DFT results

## O vacancy next to 2 substitutional N on 2 neighboring O sites, near the interface of amorphous Al2O3 on amorphous InGaZnO4, a-Al2O3 side of interface 1, d = 1.2 Å
HSE06 results
remark: one site in one model; a metastable level; includes a wider rearrangement of the stack; an unsure charge correction; this method missed its lab check
thermodynamic charge-state transition energy (+2/+1) measured from the valence band top of amorphous InGaZnO4: 1.48 eV